DFT results

amorphous Si47N43O10 at 2.589 g/cm³ by r²SCAN with HSE06's shift (remark: a learned potential made the glass; this method failed a lab check: refractive index) -> n at 633 nm 2.159
amorphous silicon-boron-hydrogen (20 at.% Si, 60 at.% B and 20 at.% H, 2.270 g/cm3) by r²SCAN with HSE06's shift (remark: a learned potential made the glass; this method failed a lab check: refractive index) -> n at 633 nm 3.442
a-Zn0.65In0.22Al0.13O1.175 by r²SCAN with HSE06's shift (remark: a learned potential made the glass) -> n at 633 nm 2.018
a-Zn0.54Ga0.4Sn0.06O1.26 by r²SCAN with HSE06's shift (remark: a learned potential made the glass) -> n at 633 nm 1.970
a-In0.56Mg0.21Sn0.16Zn0.07O1.44 by r²SCAN with HSE06's shift (remark: a learned potential made the glass) -> n at 633 nm 2.062
a-Si–H (64 at.% Si and 36 at.% H, 1.818 g/cm3) by r²SCAN with HSE06's shift (remark: a learned potential made the glass; this method failed a lab check: refractive index) -> n at 633 nm 3.134
a-Ge0.3Zn0.29Sn0.24Si0.17O1.71 by r²SCAN with HSE06's shift (remark: a learned potential made the glass) -> n at 633 nm 1.826
a-Zn0.8Mg0.11Ga0.09O1.045 by r²SCAN with HSE06's shift (remark: a learned potential made the glass) -> n at 633 nm 2.000
amorphous In57Ge25Sn18 oxide by r²SCAN with HSE06's shift (remark: a learned potential made the glass) -> n at 633 nm 2.013
a-Si–N–H (43 at.% Si, 31 at.% N and 26 at.% H, 2.495 g/cm3) by r²SCAN with HSE06's shift (remark: a learned potential made the glass; this method failed a lab check: refractive index) -> n at 633 nm 2.497
a-Sn0.33Zn0.29Ga0.23Hf0.15O1.595 by r²SCAN with HSE06's shift (remark: a learned potential made the glass) -> n at 633 nm 2.002
a-In0.42Si0.29Zn0.29O1.5 by r²SCAN with HSE06's shift (remark: a learned potential made the glass) -> n at 633 nm 1.872
amorphous Sn71Ga22Ge7 oxide by r²SCAN with HSE06's shift (remark: a learned potential made the glass) -> n at 633 nm 2.038
amorphous In56Ga24Zn20 oxide by r²SCAN with HSE06's shift (remark: a learned potential made the glass) -> n at 633 nm 2.081
a-Si–C–H (42 at.% Si, 41 at.% C and 17 at.% H, 1.916 g/cm3) by r²SCAN with HSE06's shift (remark: a learned potential made the glass; this method failed a lab check: refractive index) -> n at 633 nm 2.325
a-In0.91Si0.09O1.545 by r²SCAN with HSE06's shift (remark: a learned potential made the glass) -> n at 633 nm 2.093